Calculated properties

| compound | symmetry | system | theory | result |
|---|---|---|---|---|
| bismuth selenobromide (BiSeBr) | - | neutral Se vacancy (V(Se)) in a sheet, 36-atom cell | HSE06 hybrid DFT | vertical distance between the top and bottom atoms 3.437 Å; average nearest-neighbor outward relaxation at the defect site -0.154 Å; largest displacement of a host atom 0.175 Å |
| In3BiTe4 | Pmmn, no. 59 | substitutional Zn impurity at the In site (Zn(In)) (site 2 of 2), 1 in 12 | DFT-LDA | electronic DOS in a window of about ±0.4 eV centered on the Fermi energy 0.434 states/eV per atom |
| Ba5Zn4Ga | P4/mmm, no. 123 | (101) surface plane, 11.7 Å film | DFT (PBEsol) | calculated electronic band gap 0.00 eV |
| Hf6IrSb2 | P31m, no. 157 | substitutional Pb impurity at the Sb site (Pb(Sb)), 1 in 6 | HSE12s | electronic DOS in a window of about ±0.4 eV centered on the Fermi energy 0.512 states/eV per atom |